First-principles data

Calculations on the reactant complex of the gas-phase reaction Ru(EtCp)2 + Si(OH)(NH2)3 → Ru(OSi(NH2)3)(EtCp) + EtCpH (singlet; second reactant: a molecular model of a silanol on nitride; surface modeled: silicon nitride; EtCpH: 1-ethylcyclopentadiene) with r2SCAN-D4//ωB97X-D3(BJ) (remark: not checked against measurements) yield an enthalpy at 298 K with respect to the infinitely separated reactants of -33.9 kJ/mol.
Calculations on the P_{Si}-H_{i} complex in β-Si3N4 (charge 0, Cs symmetry, local vibrational mode: the 2nd highest of 3) with PBEsol at r2SCAN's lattice (remark: may lie within the host's longitudinal optical band) yield a harmonic wavenumber of 1119 cm⁻¹.
With CCSD(T)//ωB97X-D3(BJ), we obtain for the gas-phase DEA reaction VI4 + e⁻ → VI3 + I⁻ (remark: not checked against measurements; some of this molecule's thresholds have a large triples correction) a thermodynamic energy threshold E_thr at 0 K of -0.93 eV.
Calculations on the second transition state in the aqueous cleavage of the Si-N bond of Si(NH2)3-NHSiH3 (a cluster model of silicon nitride) by water (helped by acetic acid) (3 further explicit waters, etchant at 1 mol/L, associative path; at this point: H transfer) with ωB97M-V/SMD//B3LYP-D4 yield a WBI of the Si–N bond to the leaving group of 0.71, an IAO charge on the central Si atom of 1.71 e and a partial charge on the leaving nitrogen from intrinsic atomic orbital analysis of -1.17 e.
Calculations on CpH on the Hf/N-terminated HfN(100) surface with optB88-vdW//rev-vdW-DF2 (remark: the same calculation in rev-vdW-DF2 missed its lab check; the program warned about an electronic state) yield an adsorption energy E_ads (negative = bound) of -1.93 eV and a ΔE_form (ref. CH4(g) and H2(g)) of 4.05 eV.
With rev-vdW-DF2, we obtain for the Mo2N(001) slab (β phase, Mo/N termination) with CH2C(CH)NH2 adsorbed (remark: the program warned about an electronic state) a Bader net charge Q_ads of -0.85 e, an adsorption-induced work function shift Δφ for a surface area of 1.08 nm² per adsorbate of -0.48 eV and a harmonic ν_max of the adsorbate of 3435 cm⁻¹.
With HSE, we obtain for C_{O} in alpha-quartz SiO2 (P3_221, trigonal) (charge -1, spin 1/2, about C1 symmetry, nucleus: O with 2 Si at 1.61 to 1.66 Å, 2.77 Å from the atom with the most spin) a ¹⁷O hyperfine coupling (A_xx + A_yy + A_zz)/3 of -3.12 MHz, a uniaxial hyperfine constant b of the oxygen-17 nucleus (A∥ = a + 2b) of -2.77 MHz, an e²qQ/h for ¹⁷O of -4.80 MHz, a nuclear quadrupole coupling asymmetry η of 0.22, a Voronoi spin population of the atom of 0.015 electrons and a net p-electron spin within the atom's projector augmented-wave sphere of 0.011 electrons.
Calculations on gaseous WO2Br2 (name: dibromodioxotungsten) with binary-encounter-Bethe (BEB) theory on Hartree-Fock orbitals with an ωB97M-V threshold (remark: not checked against measurements; Hartree-Fock's electronic state may differ from DFT's) yield a Maxwellian electron-impact ionization rate coefficient at T_e = 2 eV of 1.5e-16 m³/s, a Maxwellian electron-impact ionization rate coefficient at T_e = 3 eV of 1.7e-15 m³/s, a Maxwellian electron-impact ionization rate coefficient at T_e = 5 eV of 1.4e-14 m³/s and a Maxwellian electron-impact ionization rate coefficient at T_e = 10 eV of 8e-14 m³/s.
Calculations on the reaction O-[C5H13O2Si]* + Hf(NEtMe)4 → O-Hf(NEtMe)3* + [C5H13O2Si]NEtMe* (Hf(NEtMe)4 = tetrakis(ethylmethylamido)hafnium) at a full inhibitor layer of trimethoxy(propyl)silane (bound by Si(nPr)(OMe)3 + H* → SiC5H13O2* + CH4O; 2.5 per nm²), less one molecule per cell, on amorphous HfO2 with 6.7 OH per nm² (1.19 nm² cell) with ωB97M-V//r2SCAN+rVV10 (remark: not checked against measurements; an unconfirmed saddle; one patch of a glass that a learned potential made) yield a TS energy relative to separated reactants of 0.46 eV.
Calculations on a surface Ru atom (bonded to 9 Ru, and to N of the adsorbate; level with the adsorbate-free surface's top heavy atom) beside intact adsorbed pyridine on bare Ru(0001) slab (areal coverage of 0.99 per square nanometer) with PBEsol ΔSCF on r2SCAN+rVV10 geometries (remark: its lab check passed, but had no case like this) yield a Ru 3d5/2 core-level binding energy (CLBE, Fermi-level reference, aligned to one measured peak) of 279.89 eV and a Ru 3d5/2 chemical shift referenced to the substrate's own Ru 3d5/2 line of -0.11 eV.
With transition-state theory on HSE06-D3(BJ)//r2SCAN+rVV10, we obtain for the reaction O-TiCl3* + H2O → O-TiCl2(OH)* + HCl (co-reactant's ligand exchange; following O-H* + TiCl4 → O-TiCl3* + HCl; the grafted Ti is bonded to one O and one OH of the surface) on anatase TiO2(001) with a terminal hydroxyl coverage of 4.7 OH/nm² (periodic surface cell, 1.28 nm²) (remark: r2SCAN+rVV10 missed its lab check on barriers; a higher saddle may lie on the way; the barrier may be largely the molecule's release from another site) a log10 of the reaction rate per free site in s⁻¹ from the gas at 1 Torr and 200 °C of 1.6, a log10 of the reaction rate per free site in s⁻¹ from the gas at 1 Torr and 300 °C of 1.7, a log10 of the reaction rate per free site in s⁻¹ from the gas at 1 Torr and 400 °C of 1.7, a base-10 logarithm of the rate constant (s⁻¹) at 100 °C, with the adsorbed state as the initial state of 0.5, a base-10 logarithm of the rate constant (s⁻¹) at 200 °C, with the adsorbed state as the initial state of 3.0 and a base-10 logarithm of the rate constant (s⁻¹) at 300 °C, with the adsorbed state as the initial state of 4.6.
Calculations on gaseous SiF2(OiPr) (name: difluoro(isopropoxo)silicon) with ωB97M-V//ωB97X-D3(BJ) yield a cation relaxation energy (E_relaxed − E_neutral geometry) of -1.63 eV and an energy change on structural relaxation of the anion after vertical electron attachment of -0.89 eV.
Calculations on an O atom (bonded to 1 In, 2 Ga and 1 Zn; 3.93 Å from the defect) at an O vacancy (charge +2; the missing O was bonded to 1 In, 1 Ga and 2 Zn; nearest metals Zn at 1.9 Å, Ga at 2.1 Å, Zn at 2.5 Å, In at 3.0 Å and Ga at 3.1 Å) in amorphous InGaZnO4 with r²SCAN (remark: such values missed their lab check; a learned potential made the glass) yield a C_Q(¹⁷O) of -2.84 MHz and an asymmetry parameter of the nuclear quadrupole interaction of 0.23.
Calculations on an O atom (neighbours Ga at 1.85 Å (which has 4 O), Zn at 1.98 Å (4 O), Zn at 2.00 Å (4 O), Zn at 2.31 Å (4 O); 3.37 Å from the defect) at an O vacancy holding one H (charge +1; as H on metal; the missing O was bonded to 2 Ga and 1 Zn; nearest metals Ga at 1.8 Å, Zn at 1.9 Å, Zn at 2.5 Å, Ga at 3.2 Å and Zn at 3.6 Å) in amorphous gallium zinc oxide with an atomic Ga:Zn ratio of 1:2 with r²SCAN (remark: not checked against measurements; a learned potential made the glass; includes a lasting rearrangement of the glass; without the cell's charged background, about 0.2 eV higher per unit of positive charge; with the core hole its sign may differ) yield an O 1s BE shift (initial state only) vs. mean O BE of the defect-free film of 0.55 eV and an initial-state contribution to the O 1s binding energy shift, referenced to the same atom with no defect present of 0.81 eV.
With optB88-vdW//rev-vdW-DF2, we obtain for the surface reaction chain-C6(ads) → CCCCC(ads) + C(ads) on Mo(110) (chain-C6: a chain of bare carbon atoms) (remark: the same calculation in rev-vdW-DF2 missed its lab check) an activation barrier relative to the adsorbed reactant of 1.52 eV.
With r2SCAN + dilute-defect thermodynamics, we obtain for Al3Lu (Pm-3m, cubic) (Lu excess of 0.2 at.%) (remark: this method missed its lab check on diffusion in compounds; a lower path may exist) a Q_eff (E_f + E_m) for diffusion via Lu vacancies at 300 °C of 7.03 eV, an effective activation energy for diffusion via the Al antisite-vacancy pair at 300 °C (formation + migration) of 10.68 eV, a Q_2V,eff at 300 °C (E_f,2V + E_m,2V) of 5.70 eV and a Q_eff (300 °C, Lu interstitial, formation + migration) of 2.70 eV.